{"compound": "BHOC(CF3)(CHC(CF3)(O)) on the (211) surface of rhodium", "method": "optB88-vdW//rev-vdW-DF2", "remark": "the same calculation in rev-vdW-DF2 missed its lab check; some starts fell apart, so it may be short-lived", "formation energy with gas-phase BH3, H2O, CH4, HF and H2 molecules as reference [eV]": 5.44}
{"compound": "N on O's site in amorphous InGaZnO4", "system": "at an O site originally bonded to Ga at 2.02 Å, In at 2.11 Å, In at 2.16 Å, In at 2.29 Å, Fermi level at the conduction band minimum, against ½N2 and ½O2", "method": "DD-PBE0", "remark": "a learned potential made the glass; not checked against measurements, and a related check on crystals missed; one site in one model", "formation energy in charge state -1 [eV]": 3.59}
{"compound": "interstitial H near the interface of SiO2 on Si(001) (model 3)", "system": "5.6 Å into the amorphous SiO2 from interface 1, bonded to 1 O at charge +1, bonded to 1 Si at charge -1, Fermi level at the VBM of Si, against H2 molecules", "method": "r2SCAN", "remark": "one site in one model; its depth differs with its charge; not checked against measurements", "defect formation energy in charge state -1 [eV]": 2.43}
{"compound": "interstitial O in amorphous In-Ga-Zn oxide (In:Ga:Zn = 4:2:3)", "system": "at a site where it rests at charge 0 as a peroxide ion, with O bonded to Ga at 1.92 Å, Zn at 2.08 Å, and O bonded to Zn at 1.94 Å, Zn at 1.99 Å, Fermi level at the conduction band minimum, against ½O2", "method": "HISS", "remark": "a learned potential made the glass; not checked against measurements, and a related check on crystals missed; a single hole may be bound too weakly; one site in one model", "formation energy in charge state -1 [eV]": 0.22}
{"compound": "adsorbed BHOH on Mo(111)", "method": "r2SCAN+rVV10//rev-vdW-DF2", "remark": "the same calculation in rev-vdW-DF2 missed its lab check", "reaction energy to form it from the gases BH3, H2O and H2 [eV]": -3.22}
{"compound": "Y on Hf's site near the interface of monoclinic HfO2(001) on amorphous SiO2", "system": "0.9 Å into the monoclinic HfO2 from interface 2, at a site bonded to 7 O, Fermi level at the VBM of monoclinic HfO2, against hcp Y and hcp Hf", "method": "HSE06", "remark": "one site in one model; a hybrid's energy for a metal is a doubtful reference; not checked against measurements", "defect formation energy in charge state +1 [eV]": 0.87, "defect formation energy in charge state 0 [eV]": 2.41, "defect formation energy in charge state -1 [eV]": 3.86}
{"compound": "O interstitial in amorphous In-Ga-Zn-O (In:Ga:Zn = 2:3:1)", "system": "at a site where it rests at charge 0 as a peroxide ion, with O bonded to Ga at 1.94 Å, In at 2.12 Å, and O bonded to Ga at 2.00 Å, In at 2.61 Å, Fermi level at the conduction band minimum, against ½O2", "method": "DD-PBE0", "remark": "a learned potential made the glass; not checked against measurements, and a related check on crystals missed; one site in one model", "formation energy in charge state 0 [eV]": 1.17}
{"compound": "AlClF on Al/Rh-terminated RhAl(110)", "method": "r2SCAN+rVV10//rev-vdW-DF2", "remark": "the same calculation in rev-vdW-DF2 missed its lab check", "formation energy relative to Al(s), HCl(g), HF(g) and H2(g) [eV]": -4.36}
{"compound": "Mo((CH3)3CN)(N(CH3)2)2 adsorbed on Mo/N-terminated β-Mo2N(001)", "method": "r2SCAN+rVV10//rev-vdW-DF2", "remark": "the same calculation in rev-vdW-DF2 missed its lab check", "formation energy relative to Mo(s), CH4(g), NH3(g) and H2(g) [eV]": 3.97}
{"compound": "SiH3SiHSiH3 adsorbed on Si-terminated tetragonal MoSi2(112) precovered with 12.1 O per nm²", "system": "1.24 nm² cell", "method": "rev-vdW-DF2", "remark": "this method missed its lab check on clean surfaces; the surface itself rearranges; the layer has a lower arrangement that the search missed; may include a further rebuilding of the surface", "formation energy relative to SiH4(g) and H2(g) [eV]": -0.60, "ΔE_ads relative to the clean surface (positive = weaker adsorption) [eV]": 0.49}
{"compound": "N_O defect in a-In-Zn-O (In/Zn = 2/1)", "system": "at an O site originally bonded to In at 2.09 Å, In at 2.22 Å, In at 2.25 Å, Zn at 2.47 Å, Fermi level at the conduction band minimum, against ½N2 and ½O2", "method": "DD-PBE0", "remark": "a learned potential made the glass; not checked against measurements, and a related check on crystals missed; one site in one model", "formation energy in charge state +1 [eV]": 3.94}
{"compound": "Ti(CH3)2 on Si-terminated C54-TiSi2(111)", "method": "r2SCAN+rVV10//rev-vdW-DF2", "remark": "the same calculation in rev-vdW-DF2 missed its lab check", "E_f [reference phases: Ti(s), CH4(g), H2(g)] [eV]": 0.50}
{"compound": "O interstitial in amorphous In-Ga-Zn-O (In:Ga:Zn = 10:1:1)", "system": "at a site where it rests at charge 0 as a peroxide ion, with O bonded to In at 2.24 Å, Ga at 2.26 Å, In at 2.27 Å, and O bonded to In at 2.14 Å, In at 2.29 Å, Fermi level at the conduction band minimum, against ½O2", "method": "HSE06", "remark": "a learned potential made the glass; not checked against measurements, and a related check on crystals missed; a single hole may be bound too weakly; one site in one model", "formation energy in charge state -1 [eV]": 0.84}
{"compound": "Ru(CH3C(O)CHC(CH2)O)(acac)(CO)2 adsorbed on Ru(10-15)", "system": "acac: acetylacetonate", "method": "RPBE//rev-vdW-DF2", "remark": "the same calculation in rev-vdW-DF2 missed its lab check", "formation energy relative to Ru(s), CH4(g), H2O(g) and H2(g) [eV]": 15.82}
{"compound": "surface-bound CH3C(CH2)(CH3)N on silicon-terminated Mo3Si(110)", "method": "optB88-vdW//rev-vdW-DF2", "remark": "the same calculation in rev-vdW-DF2 missed its lab check", "reaction energy to form it from the gases CH4, NH3 and H2 [eV]": 2.11}
{"compound": "cyclo[CCHCHCHCHCH] adsorbed on Ir(111)", "method": "rev-vdW-DF2", "remark": "this method missed its lab check", "formation energy relative to CH4(g) and H2(g) [eV]": 5.13}